Simulation summary

Calculations on Zn2Li2S3 (No. 137) with r²SCAN yield a magnetic moment of 0.00 μB/atom.

With r²SCAN, we obtain for CrTi2C3 (No. 194) a density of 5.40 g/cm³, an energy above competing phases of 26 meV/atom, a cohesive energy of 6.58 eV/atom and a states at Fermi level of 0.06 per eV per atom.

With r²SCAN+U, we obtain for V2AgO6 (No. 2) (species: CO, start: crystal) a mass that the first step takes up as CO of 4.1 %.

Calculations on CoLi2Cs2O4 (No. 2) with r²SCAN+U yield a volume of 16.6 Å³/atom.

With r²SCAN, we obtain for HgCaRb2F6 (No. 164) a density of 4.63 g/cm³, an energy above competing phases of 39 meV/atom and a cohesive energy of 3.84 eV/atom.

Calculations on Ca11As4Se5 (P-1) with r²SCAN yield a shear modulus of 24 GPa and a Young's modulus of 59 GPa.

Calculations on a (201)-oriented ScBa2SbO3 surface (No. 129) with r²SCAN+rVV10 yield a surface energy of 0.70 J/m2.

With HSE, we obtain for Cr7Gd8O24 (No. 2) a computed band gap of 2.03 eV.

Calculations on Hf4AsN4Te (No. 194) with r²SCAN yield a states at Fermi level of 0.14 per eV per atom.

Calculations on Al13MgNaTe20 (No. 1) with r²SCAN+rVV10 yield a computed band gap of 1.93 eV.

Calculations on Nb2Hf3Sb3 (No. 129) with r²SCAN yield a volume of 21.4 Å³/atom.

With r²SCAN, we obtain for VZrGe (No. 139) a largest atomic moment of 1.26 μB, a magnetisation of 0.00 T, a size of the spin polarisation at Fermi level of 0.00 % and a lead of parallel spins over the best other order of -48 meV per magnetic atom.